DFT results

amorphous InGaZnO4 with 6.9 OH/nm², reaction [C4H9S]* + Hf(NMe2)4 → NMe2* + [C4H9S]Hf(NMe2)3 (Hf(NMe2)4 = tetrakis(dimethylamido)hafnium) at a full inhibitor layer of butanethiol (bound by BuSH + OH* → C4H9S* + H2O; 5.2 per nm²), lateral cell area 1.16 nm², under 10 Pa of gas by transition-state theory on HSE06-D3(BJ)//r²SCAN+rVV10 (remark: not checked against measurements; a higher saddle may lie on the way; from a constrained structure, not a true saddle; one patch of a glass that a learned potential made; the slab has a lower form; with estimated vibrations) -> Arrhenius parameter E_a for the rate constant from the adsorbed state at 250 °C 2.58 eV, decadic logarithm of the rate coefficient in s⁻¹ for reaction out of the adsorbed state at 250 °C -15.3, decadic logarithm of the reverse reaction rate constant, k in s⁻¹, at 250 °C -1.6, log10 of the reactive sticking coefficient at 250 °C -28.4
pristine Ru(0001), reaction [C2H5S]* + HfCl4 → Cl* + [C2H5S]HfCl3 at a full inhibitor layer of diethyl disulfide (bound by Et2S2 → 2 C2H5S*; 2.5 per nm²), lateral cell area 1.57 nm², under 10 Pa of gas by transition-state theory on rev-vdW-DF2//r²SCAN+rVV10 (remark: not checked against measurements; no saddle was found; the products lie above the transition state; with estimated vibrations) -> log10 of the site-normalized net reaction rate in s⁻¹ at 150 °C, with competing channels neglected -8.2, log10 of the site-normalized net reaction rate in s⁻¹ at 250 °C, with competing channels neglected -5.5, log10 of the site-normalized net reaction rate in s⁻¹ at 350 °C, with competing channels neglected -3.7
zinc-blende GaAs (F-43m), La on Ga's site, neutral, La relaxed off the site, 1e20 defects/cm³ by HSE06 (partly with r²SCAN force constants) + T-matrix and Boltzmann transport (remark: the same calculation in r2SCAN missed its lab check; from a small supercell, whose images affect the defect strongly; rough, as an atom is too loosely held to be harmonic) -> phonon thermal conductivity at 200 K 21.5 W/(m K), phonon thermal conductivity at 400 K 14.4 W/(m K), phonon thermal conductivity at 600 K 10.9 W/(m K)
Cu2O(100) with 5.6 bridging OH per nm² (a model of copper's native oxide), reaction [C4H9O3P]H* + HfCl4 → [C4H9O3P]HfCl3* + HCl at a full inhibitor layer of butylphosphonic acid (bound by BuPO3H2 + OH* → PC4H10O3* + H2O; 5.6 per nm²), 1.43 nm² cell by rev-vdW-DF2//r²SCAN+rVV10 (remark: not checked against measurements; from a constrained structure, not a true saddle) -> apparent activation energy relative to the separated reactants 4.29 eV, E_TS − E_IS, with the adsorbed state as initial state (IS) 4.56 eV
B1 magnesium oxide, H interstitial adjacent to a H interstitial (H_i–H_i), charge 0, C3v symmetry, local vibrational mode: the 2nd highest of 4, a hindered rotation of H2, far from harmonic, 2-fold degenerate by HSE06 at r²SCAN's lattice (remark: the structure may be metastable in r2SCAN; the structure changed as it relaxed) -> vibrational wavenumber in the harmonic approximation using a cell with 78 sites and a single k point 1634 cm⁻¹
w-GaN:B with B at 8.33% of cation sites, (0001) film, equibiaxial strain -3%, one SQS realization, cell contents Ga44B4N48 by r²SCAN+rVV10 -> volume per cation 20.57 Å³, c/a 1.706, mean wurtzite internal parameter u 0.3697, average in-plane stress (positive = tensile, negative = compressive) -15.9 GPa
solid Hf(C5H5)2Cl2, molecular crystal, space group P-1, 4 formula units per primitive cell, hypothetical packing copied from the Zr analogue by rev-vdW-DF2 -> ρ 2.441 g/cm3, lowest optical phonon frequency at Γ 22 cm⁻¹
bare Mo(110), reaction [C6H5N]H* + MoO2Cl2 → [C6H5N]MoO2Cl* + HCl at a full inhibitor layer of aniline (bound by aniline → C6H6N* + ½ H2; 2.6 per nm²), 1.54 nm² cell, gas at 10 Pa by transition-state theory on optB88-vdW//r²SCAN+rVV10 (remark: not checked against measurements; the adsorbed precursor is ionized, so this holds only at about one per cell; with estimated vibrations) -> Arrhenius parameter E_a for the rate constant from the adsorbed state at 400 °C 1.61 eV, decadic logarithm of the rate coefficient in s⁻¹ for reaction out of the adsorbed state at 400 °C -0.6
tetragonal HfO2:In,Nb (P42/nmc, 6.25% In and 6.25% Nb relative to all cations), relaxed lattice parameters and positions (zero stress), one Hf28In2Nb2O64 SQS, no configurational averaging by r²SCAN+rVV10 (remark: this method missed its lab check; the tetragonal cell is distorted, and is tetragonal only on average) -> mean static relative permittivity at constant strain 37.7, lowest principal static dielectric constant at constant strain 17.9, intermediate principal component of the static permittivity tensor (clamped) 44.7, highest principal static relative permittivity at constant strain 50.4
the gas-phase reaction AlCl2(OSiH3) → AlCl(OSiH3) + Cl by a collision-limit estimate on r²SCAN-D4//PBE0-D3(BJ) (remark: not checked against measurements) -> log10 of an upper bound on the high-pressure rate constant in s⁻¹ at 200 °C -35.4, log10 of an upper bound on the high-pressure rate constant in s⁻¹ at 300 °C -26.2, log10 of an upper bound on the high-pressure rate constant in s⁻¹ at 400 °C -19.8
wurtzite-type CoO(0001) surface with a bridging OH coverage of 5.7 nm⁻² (model of the native oxide of Co), reaction O-H* + Hf(NMe2)4 → O-Hf(NMe2)3* + HNMe2 (Hf(NMe2)4 = tetrakis(dimethylamido)hafnium) at a full inhibitor layer of acetic acid (bound by AcOH + OH* → C2H3O2* + H2O; 5.7 per nm²), less one molecule per cell,, lateral cell area 1.40 nm², under 10 Pa of gas by transition-state theory on r²SCAN+rVV10 (remark: not checked against measurements; with estimated vibrations) -> Arrhenius parameter E_a for the rate constant from the adsorbed state at 250 °C 1.22 eV, log10 of the prefactor of the reaction from the adsorbed state in s⁻¹ at 250 °C 8.0, decadic logarithm of the rate coefficient in s⁻¹ for reaction out of the adsorbed state at 250 °C -3.8, decadic logarithm of the reverse reaction rate constant, k in s⁻¹, at 250 °C 5.3, log10 of the reactive sticking coefficient at 250 °C -15.9
2H-molybdenum disulfide, N incorporated on the S sublattice adjacent to Ta incorporated on the Mo sublattice (N_S–Ta_Mo), 2H polytype, at the measured lattice, charge 0, Cs symmetry, local vibrational mode: the 3rd highest of 4 by DFT (PBEsol) -> ν_harm 541 cm⁻¹
gas-phase reaction Ru(C2H5)Cp(CO)2 + cyclo[CH2SiH2CH2SiH2] → Ru(CH2SiH2CH2SiH2CH2CH3)Cp(CO)2, second reactant: a molecular model of a carbosilane ring of two Si; surface modeled: a low-k organosilicate by ωB97M-V//ωB97X-D3(BJ) (remark: not checked against measurements; part of the path wasn't followed, so the barrier may be higher) -> 298 K enthalpy of the transition structure for elementary step 2 of 2 on the singlet PES relative to infinitely separated reactants 179.0 kJ/mol
adsorbate-free Mo(110) paired with AlN(0001) bearing one NH2 or NH3 on each surface Al atom in a 3:1 ratio, initial uptake of MoO2Cl2 after the inhibitor aniline (100 Pa; a full layer wherever it stays), precursor partial pressure 10 Pa by transition-state theory on r²SCAN+rVV10 (no better than guessing on published processes) (remark: this method missed its lab check on sticking probabilities; first steps on ideal surfaces, not a film's selectivity; the limits are for a further step that takes 1 s or no time; this approach missed its lab check on selectivity; uptake on AlN is rough; uptake on Mo(110) may be too high) -> lower estimate of log10 of the relative uptake rate, Mo(110) vs. AlN, at T = 250 °C -5.4, lower estimate of log10 of the relative uptake rate, Mo(110) vs. AlN, at T = 400 °C -6.3, lower estimate of log10 of the relative uptake rate, Mo(110) vs. AlN, at T = 550 °C -5.0, upper bound of log_10(r_Mo(110)/r_AlN), r = uptake rate, at 250 °C 5.4, upper bound of log_10(r_Mo(110)/r_AlN), r = uptake rate, at 400 °C 5.5, upper bound of log_10(r_Mo(110)/r_AlN), r = uptake rate, at 550 °C 5.3
reaction of [In(H3SiO4)(H2O)5]²⁺ with H3SiO4⁻ in water to give [In(H3SiO4)2(H2O)4]⁺ and H2O, ligand, in any protonation state: silicate by r²SCAN-D4/SMD//B3LYP-D4 with 12 explicit outer waters (remark: the same calculation in ωB97M-V/SMD missed its lab check; the method's mean absolute error on like measurements is 1.9 log units) -> log K for binding at 25 °C 2.9
a Si vacancy near the interface of SiO2 on Si(110), 6.7 Å into the Si from interface 1, at a site bonded to 4 Si by DFT (r2SCAN) (remark: one site in one model; shallow levels aren't counted; a nearby site is lower; a lower state of another sort isn't counted) -> q(E_F = E_VBM), Si 1 e, thermodynamically stable charge state for E_F at the Si CBM -2 e
(2×1)-reconstructed Si(100) surface with one Si–OH and one Si–H per dimer, all Si–OH on the same side of the row, N atom (in C8H25N4Zr; bonded to 2 C and Zr; one of 3 alike) of reacted Zr(NMe2)4 (turned into C8H25N4Zr (with H from the slab, on O)), surface concentration Γ = 0.85 nm⁻² by r²SCAN ΔSCF on r²SCAN+rVV10 geometries (remark: its lab check passed, but had no case like this; other products may be lower) -> nitrogen 1s ionisation energy referred to the adsorbate-free surface's vacuum level after calibration against a single measured line 402.36 eV
SiO adsorbed on Si-terminated Mo5Si3(110) by optB88-vdW//rev-vdW-DF2 (remark: the same calculation in rev-vdW-DF2 missed its lab check) -> adsorption energy E_ads (negative = bound) -2.24 eV, energy of formation from H2O(g), SiH4(g) and H2(g) -1.01 eV
non-crystalline In-Zn oxide of metal composition In:Zn = 1:2, In atom (bonded to 5 O and 1 H; to 6 O without the defect; 2.17 Å from the defect) at an O vacancy holding two H (charge 0; as two H on metals; the missing O was bonded to 2 In and 2 Zn; nearest metals Zn at 1.9 Å, In at 2.1 Å, In at 2.2 Å, Zn at 3.0 Å and Zn at 3.3 Å) by LAK on r²SCAN geometries (remark: such values missed their lab check, which had only other elements; a learned potential made the glass) -> indium-115 quadrupolar coupling C_Q 119 MHz
elementary step SiClI* → SiI* + Cl* on Si-terminated MoSi2(10-11) (hexagonal phase) by harmonic transition-state theory on rev-vdW-DF2 (remark: this method missed its lab check on barriers; the surface itself rearranges) -> log10(k_f/s⁻¹) at 200 °C 9.4, log10(k_f/s⁻¹) at 300 °C 9.9, log10(k_f/s⁻¹) at 400 °C 10.3
(hexafluoroacetylacetonato)(vinyltrimethylsilane)copper adsorbed on bare Cu(111), adsorbed as the whole molecule, 0.67 per square nanometre by rev-vdW-DF2 (remark: the same calculation in r2SCAN+rVV10 missed its lab check; partly dissociated, with a bond stretched by over 18%) -> adsorption energy (negative if bound) -1.20 eV
wurtzite gallium nitride by DFT (r2SCAN) -> smallest eigenvalue of the on-site force-constant matrix of N 19.4 eV/Å², intermediate principal on-site spring constant k_mid of nitrogen 19.4 eV/Å², on-site IFC of N (stiffest axis) 19.5 eV/Å²
RuF2 on Al-terminated RuAl(100) by rev-vdW-DF2 (remark: this method missed its lab check) -> reaction energy of formation from solid ruthenium, gaseous HF and gaseous H2 -1.36 eV
dissociative electron attachment to gas-phase AsH3 yielding AsH2⁻ + H by r²SCAN-D4//ωB97X-D3(BJ) (remark: not checked against measurements) -> E_th (thermochemical, 0 K) 1.89 eV
freestanding (001)-oriented monoclinic Hf0.5Zr0.5O2 (P21/c) thin film with a thickness of 7 cation layers, Hf and Zr ordered on alternating planes, unpassivated by HSE06 on r²SCAN+rVV10 geometries (remark: not checked against measurements; the k-mesh can miss a band edge) -> electron affinity (EA) from the bulk conduction band minimum, higher-vacuum-level face 3.03 eV, electron affinity measured from the bulk E_C to the lower of the two surface vacuum levels 2.92 eV
oxygen vacancy in amorphous In–Ga–Zn–O (In:Ga:Zn = 2:1:3), mean of the values at the individual sites by r²SCAN + transition-state theory (remark: a learned potential made the glass; not checked against measurements) -> order of magnitude (log10) of the per-second rate of the vacancy's lowest-barrier move at 100 °C, charge state +2 6.1, order of magnitude (log10) of the per-second rate of the vacancy's lowest-barrier move at 250 °C, charge state +2 8.1, order of magnitude (log10) of the per-second rate of the vacancy's lowest-barrier move at 400 °C, charge state +2 9.2
dissociative electron attachment to gas-phase AsClBr yielding Cl⁻ and AsBr by r²SCAN-D4//ωB97X-D3(BJ) (remark: not checked against measurements) -> E_th (thermochemical, 0 K) -0.36 eV
transition state of the gas-phase reaction MoOF4 + SiF(OH)(OSiH3)2 → MoO(OSiF(OSiH3)2)F3 + HF, singlet path; second reactant: a molecular model of a silanol beside a fluoride; surface modeled: silica by ωB97X-V -> abs(ν_imag) 694 cm⁻¹, Hirshfeld fragment charge (first reactant) 0.00 e
H atom loss from gaseous NH2F to form NHF by ωB97M-V//ωB97X-D3(BJ) (remark: not checked against measurements) -> energy required to break the bond at T = 0 K 3.81 eV
4H-silicon carbide, C-on-Si antisite adjacent to O incorporated on the C sublattice (C_Si–O_C), ground-state configuration in each charge state by DFT (r2SCAN) (remark: not checked against measurements) -> relaxation volume ΔV_rel of the +2 charge state, Fermi energy at the valence band edge -8.4 Å³, relaxation volume in charge state +2 with the Fermi level at the conduction band minimum -7.7 Å³, ∂E^f/∂ε_biax, (001) plane, tensile ε > 0, q = +2, E_F = VBM 75 meV/%, dE_f/dε for uniaxial stress ∥ [100] (ε > 0 in tension, q = +2, E_F = E_VBM, min. over orientations) -25 meV/%, maximum strain derivative of the defect formation energy over orientations, uniaxial tension along [100], charge state +2, Fermi level at the VBM 139 meV/%
AlN(0001) with its top Al layer fully capped by OH and H2O in a 3:1 ratio, surface O atom (bonded to 2 H and Al; donating an H bond to Cl, donating an H bond to O; level with the adsorbate-free surface's top heavy atom) beside intact adsorbed HfCl4, surface concentration Γ = 1.00 nm⁻² by r²SCAN on r²SCAN+rVV10 geometries (remark: the slab has an unscreened polarization field; the surface is metastable, as it has a lower form; at best metastable, as a reacted form is lower; a bond of the surface opens) -> ground-state Bader charge of O -1.45 e, Bader atomic charge q(O) in the core-hole final state, hole charge counted -0.90 e
isolated system of one neutral hydrogen atom and one neutral osmium atom, lowest state found, referenced to the free atoms by scalar-relativistic CCSD(T) (remark: not checked against measurements) -> interaction energy ΔE_int at 0.2 Å 1279.0 eV, interaction energy ΔE_int at 0.25 Å 776.8 eV, interaction energy ΔE_int at 0.35 Å 349.5 eV, interaction energy ΔE_int at 0.4 Å 247.9 eV